Q: What does DFT-PBE give for TiSeTe (No. 187)?
A: The computed band gap is 0.00 eV.

Q: What does HSE06@PBE give for a freestanding sheet of GeNBr?
A: The computed band gap is 2.51 eV.

Q: What does DFT-r2SCAN give for CSi7 (No. 6) (uniaxial [100] strain of -4.5%)?
A: The computed band gap is 0.00 eV.

Q: What does PBE0 give for TiSiO4 (Cmmm)?
A: The computed band gap is 3.47 eV.

Q: What does DFT-PBEsol give for tungsten rhenium telluride (WReTe4) (No. 187)?
A: The computed band gap is 0.00 eV.

Q: What does DFT-PBE give for vanadium aluminum oxide (VAl3O6) (No. 146) (biaxial ε∥ = -2%, (0001) plane) (remark: doubtful: the gap is so narrow that the bands may be crossed or inverted)?
A: The computed band gap is 0.05 eV.

Q: What does LAK give for a sheet of PbPS3 (+4% biaxial strain in its plane)?
A: The computed band gap is 2.10 eV.

Q: What does HSE06@PBE give for hafnium tin oxide (HfSnO4) (No. 65) (+3% shear deformation between [010] and [001])?
A: The computed band gap is 4.17 eV.

Task: estimate the WC result for HgH2 (P42/mnm).
Answer: computed band gap 1.12 eV

Q: What does DFT-r2SCAN give for HgBe3S2Se2 (Pmm2)?
A: The computed band gap is 1.83 eV.

Task: estimate the mBJ result for strontium lead zirconium oxide (SrPbZr2O6) (No. 123).
Answer: computed band gap 4.16 eV

Q: What does PBE0@PBE give for CdHgZr2S6 (R32) (+1.6% biaxial strain in the (0001) plane, other dimensions held)?
A: The computed band gap is 2.61 eV.

As measured, unstrained SrO (phase not stated) has a band gap of 5.7 eV (indirect, approximate).
Q: What does HSE06@PBE give for strontium oxide (SrO) (No. 225) (fixed BaO cell)?
A: The computed band gap is 3.81 eV.

Task: estimate the DFT-PBEsol result for calcium tantalum oxide (Ca2TaO4) (No. 64).
Answer: computed band gap 0.00 eV

Task: estimate the DFT-r2SCAN result for spinel MnTi2O4.
Answer: computed band gap 0.00 eV

Q: What does HSEsol give for sodium copper oxide (Na3Cu5O4) (No. 8) (biaxial ε∥ = -0.8%, (001) plane)?
A: The computed band gap is 2.22 eV.

Q: What does GFN1-xTB (tight binding) give for a freestanding sheet of zirconium selenide (ZrSe2)?
A: The computed band gap is 0.68 eV.

Task: estimate the DFT-PBE result for strontium lead ruthenium oxide (SrPbRu2O6) (No. 38) (biaxial ε∥ = +2.4%, (001) plane).
Answer: computed band gap 0.00 eV

Q: What does HSE06@PBE give for LiSbZr2Se6 (No. 25) (at 2 GPa)?
A: The computed band gap is 1.07 eV.

Task: estimate the HSE06@PBE result for Ag2CdHgAs2S6 (No. 1).
Answer: computed band gap 2.21 eV

Q: What does DFT-PBEsol give for hafnium zirconium titanium oxide (Hf2ZrTiO8) (No. 12) (-2.25% (001) biaxial strain, out-of-plane dimension fixed)?
A: The computed band gap is 2.54 eV.

Experimentally, MgF2 (P42/mnm) has a band gap of 12.0 eV.
Q: What does DFT-HSE06 give for rutile MgF2?
A: The computed band gap is 9.35 eV.

Task: estimate the r2SCAN+D3(BJ) result for LiAgGeS3 (No. 4).
Answer: computed band gap 2.05 eV

Task: estimate the DFT-PBEsol result for Ge13Sn3 (Cm).
Answer: computed band gap 0.00 eV